formula & symmetry & case & functional & remark & result \\
\hline
antifluorite disodium selenide & - & arsenic incorporated on the selenium sublattice, 1/8 substitution & BLYP & - & total spin magnetic moment of the cell 1 μB; largest single-site spin moment (m_max) 0.650 μB \\
In2Ga3PAs4 & Cm & neutral arsenic vacancy (next to 2 Ga and 2 In), supercell of 30 atoms & DFT (PBEsol) & doubtful & total spin magnetic moment of the cell 0.322 μB; largest single-site spin moment (m_max) 0.047 μB \\
α-NiMoO4 & C2/m & Nb substituting for Mo (site 1 of 2), 1 in 4 & r²SCAN+rVV10 & - & total spin magnetic moment of the cell 7 μB; largest single-site spin moment (m_max) 1.636 μB \\
Cs2SbOF5 & I4mm & neutral fluorine vacancy (3-fold site), supercell of 36 atoms & DFT (PBEsol) & - & total spin magnetic moment of the cell 1 μB; largest single-site spin moment (m_max) 0.291 μB \\
Chevrel-phase NpMo6Se8 & R-3 & Ta substituting for Mo, 1 in 12 & DFT (PBEsol) & - & total spin magnetic moment of the cell 7.225 μB; largest single-site spin moment (m_max) 3.525 μB; density of states N(E) averaged over approximately E_F ± 0.4 eV 0.683 states/eV per atom; spin polarization around the Fermi energy 54.53 % \\
BaTiO3 & C2221 & Fe substituting for Ti (site 1 of 2), 1 in 6 & AM05 & - & total spin magnetic moment of the cell 2 μB; largest single-site spin moment (m_max) 1.609 μB \\
CoTeI & - & neutral tellurium antisite on the iodine site in a sheet, supercell of 36 atoms & WC & doubtful & total spin magnetic moment of the cell 0.018 μB; largest single-site spin moment (m_max) 0.006 μB \\
Sr4PSbI2 & P2/m & tin incorporated on the antimony sublattice, 1/4 substitution & TASK & - & total spin magnetic moment of the cell 0.986 μB; largest single-site spin moment (m_max) 0.380 μB \\
TiCoPtAl & R3m & neutral Pt-on-Co antisite, 32-atom cell & DFT (PBEsol) & doubtful: the moment doesn't fit the electron count, so bands are partly filled on this k-mesh & total spin magnetic moment of the cell 0.556 μB; largest single-site spin moment (m_max) 1.230 μB \\
tetragonal zircon bismuth orthovanadate & - & cobalt incorporated on the vanadium sublattice, 1/6 substitution & r²SCAN+rVV10 & - & total spin magnetic moment of the cell 4 μB; largest single-site spin moment (m_max) 2.577 μB \\
CsTlZn2Sb2 & P-3m1 & neutral zinc antisite on the antimony site, supercell of 24 atoms & vdW-DF-C09 & doubtful & total spin magnetic moment of the cell 0.000 μB; largest single-site spin moment (m_max) 0.000 μB \\
Mg2HgZnS4 & P3m1 & Tl substituting for Hg, 1 in 4 & r²SCAN+D3(BJ) & doubtful: the moment doesn't fit the electron count, so bands are partly filled on this k-mesh & total spin magnetic moment of the cell 0.778 μB; largest single-site spin moment (m_max) 0.166 μB \\
YSc6InN8 & P4/mmm & neutral scandium vacancy (site 2 of 3), supercell of 32 atoms & AK13 & doubtful: the moment doesn't fit the electron count, so bands are partly filled on this k-mesh & total spin magnetic moment of the cell 2.475 μB; largest single-site spin moment (m_max) 0.296 μB \\
Ba2OsHO6 & Cm & potassium incorporated on the barium sublattice, 1/10 substitution & DFT (PBEsol) & not the ground state; doubtful: the moment doesn't fit the electron count, so bands are partly filled on this k-mesh & total spin magnetic moment of the cell 3.85 μB; largest single-site spin moment (m_max) 0.363 μB \\
Rb2LaNb2O7Cl & P4/mmm & nitrogen incorporated on the oxygen sublattice (6-fold site), 14.3% N substitution & DFT (r2SCAN) & - & total spin magnetic moment of the cell 1 μB \\
Cd4Hg3S6Se & R3m & neutral Cd vacancy (site 2 of 4), 42-atom cell & BEEF-vdW & doubtful: the moment doesn't fit the electron count, so bands are partly filled on this k-mesh & total spin magnetic moment of the cell 0.978 μB; largest single-site spin moment (m_max) 0.119 μB \\
KSe & P-62m & neutral K interstitial, 36-atom cell & hybrid DFT (HSE06) & doubtful & total spin magnetic moment of the cell 1 μB \\
Pt12Ni3Cu & P4/mmm & silver incorporated on the platinum sublattice (site 3 of 5), 4.17% Ag substitution & OFR2 & doubtful & total spin magnetic moment of the cell 5.73 μB \\
MnPd14Ga & P4/mmm & Zn substituting for Pd (site 2 of 5), 1 in 28 & DFT (r2SCAN) & doubtful & total spin magnetic moment of the cell 12.99 μB \\
BaAg2TiF8 & P2/m & gallium incorporated on the titanium sublattice, 1/4 substitution & DFT (PBEsol) & - & total spin magnetic moment of the cell 1 μB; largest single-site spin moment (m_max) 0.109 μB \\
ScTeI & P3m1 & neutral tellurium vacancy, supercell of 27 atoms & r²SCAN+D3(BJ) & - & total spin magnetic moment of the cell 2 μB; largest single-site spin moment (m_max) 0.281 μB \\
TlSnBr3 & R3c & magnesium incorporated on the thallium sublattice, 1/6 substitution & SCAN+rVV10 & - & total spin magnetic moment of the cell 1 μB; largest single-site spin moment (m_max) 0.108 μB \\
Co3PdNi2 & P-6m2 & neutral cobalt vacancy (next to 6 Co, 3 Ni and 3 Pd), supercell of 54 atoms & DFT (PBEsol) & doubtful & total spin magnetic moment of the cell 58.79 μB \\
Sr6TiO8 & Fm-3m & K substituting for Sr, 1 in 12 & hybrid DFT (HSE06) & doubtful & total spin magnetic moment of the cell 1 μB \\